Within DD-RSH-CAM, Cu on Mo's site in 2H-MoTe2 (P63/mmc) (remark: this charge state isn't settled) is found to have a distance from the Cu atom to its nearest neighbour, Te (charge +1) of 2.65 Å, a displacement of the Cu atom from the lattice site (charge +1) of 0.04 Å, a distance from the Cu atom to its nearest neighbour, Te (charge 0) of 2.63 Å, a displacement of the Cu atom from the lattice site (charge 0) of 0.03 Å, a distance from the Cu atom to its nearest neighbour, Te (charge -1) of 2.62 Å and a displacement of the Cu atom from the lattice site (charge -1) of 0.09 Å.
An interstitial copper atom (Cu<sub>i</sub>) in Bi<sub>3</sub>SbTe<sub>6</sub> (R-3m) (alloy with ordered site occupancies) was studied in DD-RSH-CAM, where its distance from the Cu atom to its nearest neighbour, Te (charge +1) equals 2.61 Å.